First-principles data

At the r²SCAN shifted to the HSE06 gap level, AgCu3Cl4 (I-42m) shows a computed onset above band gap of 0.02 eV, an onset of direct absorption at 10 per μm of 4.68 eV, a direct absorption at 589 nm of 0.00 per μm and an efficiency of an ideal solar cell 0.5 μm thick by direct absorption of 18.0 %.

At the r²SCAN shifted to the HSE06 gap level, MoN₃Y (Pmc2₁, orthorhombic) shows a computed onset above band gap of 0.86 eV, an onset of direct absorption at 10 per μm of 3.10 eV, a direct absorption at 589 nm of 0.00 per μm and an efficiency of an ideal solar cell 0.5 μm thick by direct absorption of 5.6 %.